Calculated properties

- niobium manganese boride (NbMnB3) (space group Cmcm, No. 63): r²SCAN shear modulus 216 GPa, Young's modulus 506 GPa
- HgPSbSn3 (space group P2_1/m, No. 11): r²SCAN+rVV10 shear modulus 14 GPa, Young's modulus 37 GPa